According to r2SCAN+rVV10, P42/nmc tetragonal HfO2 containing 3.12% scandium and 3.12% phosphorus on the metal sites (fully relaxed, single Hf30ScPO64 SQS) (remark: the cell is held, and may deform if free) has an ω_eff of the polar phonons of 199 1/cm.

According to LDA on r2SCAN+rVV10 geometries, a shorted capacitor of tetragonal (P4mm) PbZr0.5Ti0.5O3 (001) between Rh(001) electrodes (16 cation planes thick, ending in (Zr,Ti)O2 below and PbO above, ordered alloy, fcc Rh strained to fit the film, single domain, polarized away from the top interface) (remark: the same calculation in HSE06 missed its lab check; the electrode is strained by up to 6.0%; an interface reacted) has an electron barrier height for polarization directed away from the interface of 0.97 eV, an n-type Schottky barrier with polarisation pointing towards the interface of 0.54 eV, an E_F − E_V at the interface that the polarisation points away from of 1.37 eV and a p-type SBH (polarization into the interface) of 1.80 eV.

According to r2SCAN meta-GGA, an In atom (bonded to 6 O; 2.65 Å from the defect) at interstitial H (charge -1; as a hydroxyl; nearest metals In at 2.6 Å, In at 3.0 Å, In at 3.0 Å, In at 3.3 Å and In at 3.3 Å) in non-crystalline In-Zn oxide of metal composition In:Zn = 5:1 (remark: not checked against measurements; a learned potential made the glass; the structure isn't a minimum in HSE06; it may ionize in a larger cell; metals trap two of the electrons, and in HSE06 such forms are almost never as stable as charge +1; includes a lasting rearrangement of the glass; without the cell's charged background, about 0.2 eV higher per unit of positive charge; with the core hole its sign may differ) has an initial-state chemical shift of the In 1s binding energy from its mean in the defect-free film of 0.08 eV and an initial-state In 1s core-level shift (CLS) from the same atom's binding energy in the pristine structure of -0.17 eV.

According to HSE06 hybrid DFT, Al substituting for Zr complexed with Ti substituting for Hf in ZrHfO4 [Pc] (ordered alloy, ground-state structure in each charge state) (remark: the pair may not be bound; the supercell may bias an open shell's anisotropy; not checked against measurements) has a strain derivative of the defect formation energy, dE_f/dε, for biaxial tension in the (001) plane, q = -3, E_F at the VBM of -16 meV/% and a ∂E_form/∂ε for [100] uniaxial loading with free lateral relaxation, tensile strain positive, charge -3, Fermi energy at the VBM of 5 meV/%.

According to LAK on r2SCAN geometries, an O atom (bonded to 1 In, 1 Ga and 2 Zn; 2.92 Å from the defect) at an O vacancy holding one H (charge -1; as H on metal; the missing O was bonded to 3 In and 1 Zn; nearest metals In at 1.8 Å, In at 2.2 Å, Zn at 2.2 Å, In at 2.3 Å and Zn at 3.7 Å) in amorphous In-Ga-Zn oxide (In:Ga:Zn = 2:1:2) (remark: such values missed their lab check; a learned potential made the glass; it may ionize in a larger cell; metals trap two of the electrons, and in HSE06 such forms are almost never as stable as charge +1) has a ¹⁷O C_Q of -2.77 MHz.

According to r2SCAN+rVV10 on rescaled rev-vdW-DF2 geometries, interstitial Cl in the subsurface of Si-terminated PtSi(011) (axis order b < a < c, 1.3 nm⁻² of Cl, most stable site (depth 2.37–4.73 Å)) (remark: the same calculation in rev-vdW-DF2 missed its lab check on pure metals; metastable, as a structure with a displaced host atom lies lower) has a formation energy of absorbed chlorine from HCl(g) with ½ H2(g) as byproduct (negative means exothermic) of 5.43 eV and an energy relative to adsorbed Cl of 7.14 eV.

At the r2SCAN ΔSCF on r2SCAN+rVV10 geometries level, a Hf atom (in C4H12HfN2; bonded to 2 N, and to 3 O of the surface) of the adsorbed product of the step Hf(NMe2)3* → Hf(NMe2)2* + NMe2* (earlier: Hf(NMe2)4 dissociates at its bond to NMe2) on clean a-InGaZnO4 slab (at a coverage of 0.86/nm²) (remark: its lab check passed, but had no case like this; one small patch, and a learned potential made the glass; its calibration, in a metal, may not carry over; the product may have lower forms; less sure for a transition metal in a compound) shows a binding energy E_b of the hafnium 4f7/2 level with respect to the vacuum level of the surface without adsorbates (calibrated to one measured line) of 21.22 eV.

According to DD-PBE0 on HSE06 geometries, Ca on Al's site next to Zr on Al's site in alpha-Al2O3 [R-3c] (charge +1, spin 1/2, about C1 symmetry, nucleus: Al with 6 O at 1.85 to 1.98 Å, 1.87 Å from the atom with the most spin) has a N↑ − N↓ in the atom's Voronoi cell of -0.005 electrons.

At the r2SCAN on HSE06 geometries level, N substituting for O complexed with Sc substituting for Zr in monoclinic ZrO2 (charge +1, spin 1/2, on the O site with 3 Zr at a mean 2.09 Å, about C1 symmetry, nucleus: Zr with 6 O at 2.06 to 2.27 Å and 1 N at 2.25 Å, 2.25 Å from the atom with the most spin) (remark: the isotropic part is numerically unsure by about 3 MHz; the isotropic part lacks core polarization; in a test radical the isotropic part was over 25% off the all-electron value) shows a ⁹¹Zr isotropic hyperfine coupling constant of 12.1 MHz.

According to r2SCAN meta-GGA, an O atom (bonded to 2 In and 2 Zn at 1.95 to 2.32 Å) in amorphous In-Zn oxide (In:Zn = 1:3) (defect-free, quenched sample 5) (remark: such values missed their lab check; a learned potential made the glass) has a ¹⁷O C_Q of 2.69 MHz and an asymmetry parameter η of the electric field gradient tensor of 0.77.

At the r2SCAN meta-GGA level, Nb substituting for W complexed with P substituting for Se in 2H-WSe2 (2H polytype, at the measured lattice, charge 0, atom: Nb with 1 P at 2.43 Å and 5 Se at 2.56 to 2.59 Å, part of the defect) shows a QTAIM atomic charge of Nb in the ground state of 1.43 e.

At the r2SCAN meta-GGA level, an O atom (bonded to 1 In and 2 Ga; 2.70 Å from the defect) at interstitial H (charge -1; as a hydroxyl; nearest metals Ga at 2.6 Å, In at 2.7 Å, Ga at 2.8 Å, Ga at 3.1 Å and Ga at 3.2 Å) in non-crystalline In-Ga oxide of metal composition In:Ga = 1:5 (remark: such values missed their lab check; a learned potential made the glass; metals trap two of the electrons, and in HSE06 such forms are almost never as stable as charge +1; includes a lasting rearrangement of the glass) shows a ¹⁷O C_Q of 5.55 MHz and an asymmetry parameter η of the electric field gradient tensor of 0.52.

At the LC-ωPBE-D3(BJ)/SMD//B3LYP-D4 level, the aqueous cleavage of the Si-O bond of SiH(CH3)2-OSiH3 (a cluster model of a silylated oxide or low-k film) by F⁻ (3 further explicit waters, etchant at 1 mol/L, associative path) (remark: this method missed its lab check) shows a free energy of the pre-reaction complex with respect to the isolated reactants at 25 °C of 42.2 kJ mol⁻¹, a ΔG of TS1 for Si-F bond formation at 25 °C with respect to the separate reactants of 63.6 kJ mol⁻¹, a ΔG(separated reactants → intermediate adduct) at 25 °C of 64.8 kJ mol⁻¹, a Gibbs free energy of TS2 (Si–O bond cleavage) relative to the separated reactants at 25 °C of 78.6 kJ mol⁻¹ and a ΔG of the product complex vs. separated reactants (25 °C) of 66.0 kJ mol⁻¹.

According to harmonic transition-state theory on optB88-vdW//rev-vdW-DF2, the reaction Co(iPr-amd)2* → Co(CH3CH(CH3)NC(CH3)NC(CH3)CH3)(iPr-amd)* + H* on Co/Si-terminated CoSi(100) precovered with 1.9 N(CH3)2 per nm² (1.56 nm² cell, iPr-amd: N,N'-diisopropylacetamidinate) (remark: the same calculation in rev-vdW-DF2 missed its lab check on clean surfaces' barriers; the barrier may be far too high, as the path may not begin at the reactant's lowest pose; may be too fast, as any rise to the separated fragments isn't counted) has a log10 of the unblocked reaction probability per gas-surface encounter at 300 °C (no blocking by the layer) of -3.3.

At the r2SCAN+rVV10 level, a Ga dangling bond with two As and one O back-bond near the Al2O3/cation-terminated In0.5Ga0.5As(001) interface (0.5 Å into the In0.5Ga0.5As from interface 1, the upper cation-terminated (001) face of In0.5Ga0.5As against Al2O3, total charge 0, reaction: among the atoms of Ga-H + HCl, a step that breaks Cl-H and forms In-Cl, Al-O and H-H) (remark: one path at one site in one model; the H2 is bound to the site; the start is hardly a minimum; the products have a lower arrangement; not checked against measurements) shows a reaction energy of -0.04 eV.

According to PBEsol ΔSCF on r2SCAN+rVV10 geometries, a C atom (bonded to H, N and C; one of 2 alike) of intact adsorbed pyridine on hydroxylated h-La2O3(0001) with 10.0 OH nm⁻² (at a coverage of 0.83/nm²) (remark: not checked against measurements; one of several forms of this termination; the surface is metastable, as it has a lower form; a little less sure, as it converged slowly) has a C 1s CLBE shift referenced to the C bonded to H, N and C in the free pyridine molecule of -1.19 eV.